Calculated properties

amorphous InGaZnO4, In atom (bonded to 6 O; 3.95 Å from the defect) at interstitial H (charge -1; as H on metal; nearest metals Zn at 1.6 Å, Zn at 1.7 Å, In at 3.2 Å, In at 3.2 Å and Ga at 3.3 Å); HSE06 on r2SCAN geometries (remark: such values missed their lab check, which had only other elements; a learned potential made the glass; usually not the lowest form at this charge; the sign means little, as η is near 1); ¹¹⁵In quadrupolar coupling constant C_Q 89 MHz